{"formula": "interfacial C in the Ir(111)/Si3N4(0001) coincidence interface (beta polymorph of Si3N4)", "case": "1 solute per 1.60 nm², 25:3 surface unit cell match, twist angle 30°, Si3N4 strain 3.2% and 3.2%", "xc": "RPBE", "remark": "not checked against measurements; an idealized interface, with no sites tried inside the Si3N4; may include a gain of the host's own", "energy change on moving the solute from an interstitial site in bulk Ir to the most stable segregation site [eV]": -2.85}